Computed values

According to BEEF-vdW, intermetallic BaScHg2Al2 [P-3m1] (remark: without LO-TO splitting) has a highest Γ-point phonon frequency of 252 cm⁻¹.